Within RPBE ΔSCF on r²SCAN+rVV10 geometries, a surface Si atom (bonded to 4 Ni and Si, and to O of the adsorbate; 0.1 Å above the adsorbate-free surface's top heavy atom) beside reacted AlMe2(OiPr) (split into C4H10AlO (on Ni and Si) and CH3 (on Si)) on bare NiSi(010), in the setting Pnma, whose b is the shortest axis (coverage 0.44 per nm²) (remark: its lab check passed, but had no case like this; the thin slab distorts; the surface is metastable, as it has a lower form; other products may be lower) is found to have a core-level Si 2p3/2 binding energy (from the Fermi level, calibrated to one measured line) of 100.09 eV and a core-level Si 2p3/2 binding-energy shift (relative to the substrate's own line) of 0.41 eV.
Within RPBE ΔSCF on r²SCAN+rVV10 geometries, a surface Si atom (bonded to 2 Si and 3 Ti, and to F of the adsorbate; level with the adsorbate-free surface's top heavy atom; one of 2 alike) beside reacted octafluorocyclobutane (split into F (on Ti), C4F5 (on Ti) and 2 × F (on Si and Ti)) on clean (001)-oriented C54 TiSi₂ surface (surface coverage 0.64 nm⁻²) (remark: its lab check passed, but had no case like this; the thin slab distorts; the surface is metastable, as it has a lower form; other products may be lower) is found to have a core-level Si 2p3/2 binding energy (from the Fermi level, calibrated to one measured line) of 100.05 eV and a core-level Si 2p3/2 binding-energy shift (relative to the substrate's own line) of 0.97 eV.
Within PBEsol ΔSCF on r²SCAN+rVV10 geometries, a surface Si atom (bonded to 3 Si, and to C of the adsorbate; 0.4 Å below the adsorbate-free surface's top heavy atom) beside intact adsorbed Co(CO)3(NO) on clean Si(100)-p(2×2) surface with asymmetric dimers (surface coverage 0.85 nm⁻²) (remark: its lab check passed, but had no case like this) is found to have a core-level Si 2p3/2 binding energy (from the vacuum level of the adsorbate-free surface, calibrated to one measured line) of 104.65 eV and a core-level Si 2p3/2 binding-energy shift (relative to the substrate's own line) of 0.31 eV.
A Si atom (in C5H13O2Si; bonded to 2 O and C, and to N of the surface) of the adsorbed product of the step N-H* + Si(nPr)(OMe)3 → N-Si(nPr)(OMe)2* + MeOH on β-Si₃N₄(0001) (6.0 NH₂/nm², 6.0 NH/nm²) (surface coverage 0.67 nm⁻²) was studied in r²SCAN ΔSCF on r²SCAN+rVV10 geometries (remark: its lab check passed, but had no case like this; the product may have lower forms), where its core-level Si 2p3/2 binding energy (from the vacuum level of the adsorbate-free surface, calibrated to one measured line) equals 105.59 eV, its core-level Si 2p3/2 binding-energy shift (relative to the substrate's own line) equals 0.92 eV, its initial-state part of the Si 2p3/2 shift (relative to the substrate's own line) equals 0.32 eV and its final-state (screening) part of the Si 2p3/2 shift (relative to the substrate's own line) equals 0.60 eV.
A surface Si atom (bonded to 3 Co and 2 Si, and to N of the adsorbate; level with the adsorbate-free surface's top heavy atom; one of 3 alike) beside intact adsorbed Ti(NMe2)4 on bare CoSi2(111), ending in a Si-Co-Si trilayer (coverage 0.91 per nm²) was studied in r²SCAN ΔSCF on r²SCAN+rVV10 geometries (remark: its lab check passed, but had no case like this), where its core-level Si 2p3/2 binding energy (from the Fermi level, calibrated to one measured line) equals 99.39 eV, its core-level Si 2p3/2 binding-energy shift (relative to the substrate's own line) equals 0.00 eV, its initial-state part of the Si 2p3/2 shift (relative to the substrate's own line) equals -0.03 eV and its final-state (screening) part of the Si 2p3/2 shift (relative to the substrate's own line) equals 0.03 eV.
Within HSE06 ΔSCF on r²SCAN+rVV10 geometries, a surface Si atom (bonded to F and 3 O, and to N of the adsorbate; 1.4 Å below the adsorbate-free surface's top heavy atom) beside intact adsorbed pyridine on a-SiO₂ (4.1 F/nm²) (surface coverage 0.69 nm⁻²) (remark: its lab check passed, but had no case like this; one small patch, and a learned potential made the glass; the surface is metastable, as it has a lower form) is found to have a core-level Si 2p3/2 binding energy (from the vacuum level of the adsorbate-free surface, calibrated to one measured line) of 109.55 eV and a core-level Si 2p3/2 binding-energy shift (relative to the substrate's own line) of -0.02 eV.
A Si atom (in CH3Cl2Si; bonded to C and 2 Cl, and to Ir of the surface) of reacted SiMeCl3 (split into CH3Cl2Si (on Ir) and Cl (on Ir)) on clean Ir(111) surface (surface coverage 0.98 nm⁻²) was studied in PBEsol ΔSCF on r²SCAN+rVV10 geometries (remark: its lab check passed, but had no case like this; other products may be lower), where its core-level Si 2p3/2 binding energy (from the Fermi level, calibrated to one measured line) equals 100.69 eV.
Within r²SCAN ΔSCF on r²SCAN+rVV10 geometries, a Si atom (in Cl5Si2; bonded to 2 Cl and Si, and to 3 O of the surface) of the adsorbed product of the step O-H* + Si2Cl6 → O-Si(SiCl3)Cl2* + HCl (SiCl3 = trichlorosilyl) on hydroxylated alpha-phase Al₂O₃ (0001) with 15.3 × 10¹⁴ bridging OH groups per cm² (surface coverage 0.73 nm⁻²) (remark: its lab check passed, but had no case like this; the product may have lower forms) is found to have a core-level Si 2p3/2 binding energy (from the vacuum level of the adsorbate-free surface, calibrated to one measured line) of 106.33 eV.
A surface Si atom (bonded to H, Si and Ge, and to F of the adsorbate; level with the adsorbate-free surface's top heavy atom) beside reacted NF3 (split into F2N (on Ge) and F (on Si)) on dimerized (100) surface of Si₀.₅Ge₀.₅ with (2×1) periodicity and one hydrogen atom adsorbed on each dimer atom (surface coverage 0.82 nm⁻²) was studied in r²SCAN ΔSCF on r²SCAN+rVV10 geometries (remark: one random arrangement of the alloy; other products may be lower), where its core-level Si 2p3/2 binding energy (from the vacuum level of the adsorbate-free surface, calibrated to one measured line) equals 105.28 eV, its core-level Si 2p3/2 binding-energy shift (relative to the substrate's own line) equals 1.32 eV, its initial-state part of the Si 2p3/2 shift (relative to the substrate's own line) equals 0.59 eV and its final-state (screening) part of the Si 2p3/2 shift (relative to the substrate's own line) equals 0.73 eV.
the 4H-SiC(0001) surface functionalized with one OH at each top-layer Si site was studied in r²SCAN ΔSCF on r²SCAN+rVV10 geometries (remark: an idealized termination), where its core-level Si 2p3/2 binding energy (interior line, about 6 Å deep, from the vacuum level, calibrated to one measured line) equals 105.33 eV and its core-level C 1s binding energy (interior line, about 6 Å deep, from the vacuum level, calibrated to one measured line) equals 287.65 eV.
Within HSE06 ΔSCF on r²SCAN+rVV10 geometries, a Si atom (bonded to 3 H and N; one of 3 alike) of gaseous trisilylamine (SiH3(NSi2H6)) (isolated gas-phase molecule) is found to have a core-level Si 2p3/2 binding energy (from the vacuum level, calibrated to one measured line) of 107.15 eV and a core-level Si 2p3/2 binding-energy shift (relative to Si bonded to 4 H in gaseous SiH4) of 0.05 eV.
Within HSE06 ΔSCF on r²SCAN+rVV10 geometries, a Si atom (in Cl5Si2; bonded to 3 Cl and Si, and to O of the surface) of reacted Si2Cl6 (split into Cl5Si2 (on Hf and O) and Cl (on Hf)) on hydroxyl-covered monoclinic HfO₂(-111) with OH densities of 2.3 nm⁻² (terminal) and 2.3 nm⁻² (bridging) (surface coverage 0.76 nm⁻²) (remark: its lab check passed, but had no case like this; other products may be lower) is found to have a core-level Si 2p3/2 binding energy (from the vacuum level of the adsorbate-free surface, calibrated to one measured line) of 107.71 eV.
A Si atom (bonded to N and 3 C) of intact adsorbed SiMe3(NMe2) on clean Rh(111) surface (surface coverage 1.01 nm⁻²) was studied in PBEsol ΔSCF on r²SCAN+rVV10 geometries (remark: its lab check passed, but had no case like this; the hole is probably overscreened in this small cell), where its core-level Si 2p3/2 binding energy (from the Fermi level, calibrated to one measured line) equals 100.86 eV.
Within RPBE ΔSCF on r²SCAN+rVV10 geometries, a Si atom (in C3H9Si; bonded to 3 C, and to O of the surface) of the adsorbed product of the step SiMe3(NMe2) → SiMe3* + NMe2* on Ru(0001)-(2×2) with 0.25 ML of O in hcp sites (surface coverage 0.99 nm⁻²) (remark: its lab check passed, but had no case like this; the product may have lower forms) is found to have a core-level Si 2p3/2 binding energy (from the Fermi level, calibrated to one measured line) of 100.73 eV.
Within PBEsol ΔSCF on r²SCAN+rVV10 geometries, a Si atom (bonded to N and 3 C) of intact adsorbed SiMe3(NEt2) on bare Mo(110) (coverage 0.89 per nm²) (remark: its lab check passed, but had no case like this; the hole is probably overscreened in this small cell) is found to have a core-level Si 2p3/2 binding energy (from the Fermi level, calibrated to one measured line) of 101.24 eV.
Within r²SCAN ΔSCF on r²SCAN+rVV10 geometries, a Si atom (bonded to 3 H and N) of gaseous (di-sec-butylamino)silane (SiH3(NsBu2)) (isolated gas-phase molecule) is found to have a core-level Si 2p3/2 binding energy (from the vacuum level, calibrated to one measured line) of 106.34 eV, a core-level Si 2p3/2 binding-energy shift (relative to Si bonded to 4 H in gaseous SiH4) of -0.76 eV, an initial-state part of the Si 2p3/2 shift (relative to Si bonded to 4 H in gaseous SiH4) of -0.24 eV and a final-state (screening) part of the Si 2p3/2 shift (relative to Si bonded to 4 H in gaseous SiH4) of -0.52 eV.